Calculated properties

Crystal & Space group & System & Method & Remark & Result & observed \\
\hline
tetragonal Pt6SbZn & P4/mmm, #123 & - & r²SCAN & - & mean atomic volume 16 Å³ per atom & - \\
cubic Ba2CoO6P & Fm-3m, #225 & opposite spins on successive (001) layers & PBEsol+SOC & - & maximum atom-resolved spin moment 2.699 Bohr magnetons; maximum absolute site-resolved orbital moment m_orb 0.218 Bohr magnetons; energy relative to the ferromagnetically initialized state -191.5 meV per Co atom & - \\
rhombohedral Mg2S4Se3Zn5 & R3m, #160 & - & PET-MAD-S 1.6 (machine-learned potential) & - & minimum optical phonon frequency ω_min at the Γ point (imaginary modes negative) 27.81 cm⁻¹ & - \\
Sc3Sn & Pm-3m & - & PET-OMat-S (machine-learned potential) & - & mean atomic volume 23 Å³ per atom & - \\
hexagonal C3In5P & P63mc, #186 & - & r²SCAN & - & theoretical density 6.316 g/cc; avg. NN distance rNN 2.303 Å; a-axis lattice constant 3.824 Å; c-axis length 26.61 Å; mean distance d_avg of the 4 nearest atoms from the P site 2.486 Å & - \\
tetragonal perovskite BaO3Ti & - & +5.4% [100]/[001] shear strain & HSE06 & - & strong-absorption edge at α = 10 × 10⁴ cm⁻¹ 4.611 eV; power reflection coefficient at 589 nm 13.96 %; n(589 nm) 2.193; extinction coefficient at 589 nm 0.000; n(193 nm) 2.088; extinction coefficient at 193 nm 1.566 & unstrained BaO3Ti (P4mm): refractive index 2.365 (at 546 nm) \\
orthorhombic Ga2MnO8Sb & Cmmm, #65 & at 10 GPa & HSE06 & - & net magnetization 0.2 μ_B/atom & - \\
triclinic C14H4Se12 & P-1, #2 & keeping the C14H4S12 lattice & r²SCAN+D3(BJ) & - & avg. NN distance rNN 1.484 Å; mean distance d_avg of the 2 nearest atoms from the Se site 1.884 Å & - \\
Y3Sb2Te & P-3m1 & - & r²SCAN & - & bulk modulus B0 63 GPa & - \\
Li2YScTe4 & P-1 & - & r²SCAN & - & reciprocal of the direction-averaged inverse hole effective mass 0.334 m₀; energy relative to the ordered P2/m structure 51.07 meV per atom & - \\
monoclinic MgMoO6Pb2 & C2/m, #12 & - & PET-OMat-S (machine-learned potential) & without LO-TO splitting & highest Γ-point phonon frequency 739 cm⁻¹ & - \\
NaLiRaSnSe4 & I-4 & -2.4% biaxial strain in the (001) plane & HSE06+BSE & - & median optical excitation energy 5.519 eV & - \\
orthorhombic Al4As3Ga4P5 & Pmm2, #25 & at 4 GPa & PBE0 & - & strong-absorption edge at α = 10 × 10⁴ cm⁻¹ 4.100 eV; power reflection coefficient at 589 nm 23.98 %; n(589 nm) 2.919; extinction coefficient at 589 nm 0.000; n(193 nm) 2.478; extinction coefficient at 193 nm 3.322 & - \\
tetragonal AgAuBGaO4 & I-4, #82 & - & SevenNet-l3i5 (machine-learned potential) & - & mean atomic volume 12 Å³ per atom & - \\
monoclinic In2Se5 & Cc, #9 & - & r²SCAN & - & reciprocal of the direction-averaged inverse hole effective mass 1.428 m₀ & - \\
monoclinic Hf3N4Nb & C2/c, #15 & - & PBEsol & - & density of states within about 0.4 eV of the Fermi energy 0.310 states/eV per atom; energy relative to the ordered Pmmm structure -8.174 meV per atom & - \\